Simulation summary

amorphous HfO2 with 6.7 OH per nm², reaction [C2H3O2]* + HfCp(NMe2)3 → NMe2* + [C2H3O2]Hf(C5H5)(NMe2)2* (HfCp(NMe2)3 = (cyclopentadienyl)tris(dimethylamido)hafnium) at a full inhibitor layer of acetic acid (bound by AcOH + OH* → C2H3O2* + H2O; 6.7 per nm²), less one molecule per cell,, 1.19 nm² cell, gas at 10 Pa | transition-state theory on ωB97M-V//r2SCAN+rVV10 (remark: not checked against measurements; one patch of a glass that a learned potential made; the product can fall back, so it assumes a further step that takes 1 s; with estimated vibrations) | log10 of the site-normalized net reaction rate in s⁻¹ at 150 °C, with competing channels neglected: -30.0 | log10 of the site-normalized net reaction rate in s⁻¹ at 250 °C, with competing channels neglected: -28.1 | log10 of the site-normalized net reaction rate in s⁻¹ at 350 °C, with competing channels neglected: -26.9
the aqueous cleavage of the Hf-N bond of Hf(NH2)3-NHHf(NH2)3 (a cluster model of a nitrogen-rich nitride of Hf) by H2O2 (keeping its O-O bond), 3 further explicit waters, etchant at 1 mol/L, a path on which the metal first binds the new group | LC-ωPBE-D3(BJ)/SMD//B3LYP-D4 (remark: this method missed its lab check; the change with temperature is unreliable; rough, as its top isn't a saddle; the metal has fewer neighbors than in many solids, so may react far more easily than its film; the metal may hold too few waters; ωB97M-V's barriers on metals are below measured ones; forms with a further bridge, which can be much lower, were left out) | log10 of the Eyring rate constant per bond (s⁻¹) at 80 °C and 1 M etchant: 4.9
amorphous indium-gallium oxide (1:1 In:Ga), O atom (bonded to 1 In and 2 Ga; 3.28 Å from the defect) at an O vacancy holding one H (charge -1; as H on metal; the missing O was bonded to 1 In and 2 Ga; nearest metals In at 1.5 Å, Ga at 1.7 Å, Ga at 2.7 Å, Ga at 3.5 Å and In at 3.7 Å) | DFT (r2SCAN) (remark: not checked against measurements; a learned potential made the glass; metals trap two of the electrons, and in HSE06 such forms are almost never as stable as charge +1; without the cell's charged background, about 0.2 eV higher per unit of positive charge; with the core hole its sign may differ) | initial-state O 1s binding energy relative to the average for oxygen in the defect-free film: -0.44 eV | defect-induced initial-state shift in the O 1s binding energy of the same atom: 0.02 eV
amorphous indium-gallium oxide (3:1 In:Ga), In atom (bonded to 5 O; 3.69 Å from the defect) at an O vacancy (charge +2; the missing O was bonded to 2 In and 2 Ga; nearest metals In at 2.2 Å, Ga at 2.4 Å, In at 2.5 Å, Ga at 2.6 Å and Ga at 3.4 Å) | LAK on r2SCAN geometries (remark: such values missed their lab check, which had only other elements; a learned potential made the glass; includes a lasting rearrangement of the glass; the sign means little, as η is near 1) | ¹¹⁵In nuclear quadrupole coupling constant (C_Q): 182 MHz